Q: What does r2SCAN give for trigonal Np2AsH2S (P-3m1, #164)?
A: The magnetic moment is 0.00 μB/atom.

Q: What does r²SCAN+U give for triclinic CaCu(CO3)2 (P-1, #2)?
A: The magnetic moment is 0.10 μB/atom.

Q: What does r²SCAN+U give for triclinic Na5LiCo2(CO3)2(PO4)2 (P1, #1)?
A: The magnetic moment is 0.00 μB/atom.

Task: estimate the r²SCAN+U result for Li2Mn(HPO4)(PO4) (P21).
Answer: magnetic moment 0.00 μB/atom